r2SCAN, with faces that a learned potential relaxed and DFT didn't run on YFe4P2 (P4_2/mnm) finished: formation energy of a 5 nm particle, from slabs that a learned potential relaxed and DFT didn't = -0.418 eV per atom